Simulation summary

formula	symmetry	system	method	density of states within about 0.2 eV of the Fermi energy [states/eV per atom]	energy difference ΔE with respect to the unstrained lattice [meV per atom]	uniaxial stress σ (positive in tension) [GPa]
AgCu5	P4/mmm	+1.5% strain applied along the [110] axis	r2SCAN meta-GGA	0.290	0.871	1.006